First-principles data

ordered Cs₀.₂₅K₀.₂₅Rb₀.₅LiTe in No. 107 by PET-OMat-S (machine-learned potential) → volume 33.2 Å³ per atom
In₆P₃SbAs₂ in No. 12 by PBEsol → volume 22.2 Å³ per atom
SnCoMnTi in No. 216, -1.5% biaxial strain parallel to (001) by PET-OMat-S (machine-learned potential) → volume 13.7 Å³ per atom
ZnMoTi₂ in No. 225 by PET-OMat-S (machine-learned potential) → volume 15.7 Å³ per atom
Ta₃W₂ in No. 12 by SevenNet-0 (machine-learned potential) → volume 17.4 Å³ per atom
Al₃Ga₄NP₆ in No. 160 by HSE06 → volume 19.0 Å³ per atom
CaClBr in No. 11 by SevenNet-l3i5 (machine-learned potential) → volume 29.4 Å³ per atom
ordered Ga₀.₅In₀.₅S in No. 160 by PBEsol → volume 21.0 Å³ per atom